Calculated properties

When a Ga atom (bonded to 4 O at 1.79 to 1.89 Å) in low-density amorphous structure of InGaZnO₄ at 5.24 grams per cubic centimetre (defect-free, melt-quenched sample 3) is calculated with r2SCAN with semicore states (remark: such values missed their lab check; a learned potential made the glass), the C_Q(⁷¹Ga) is 15.7 MHz.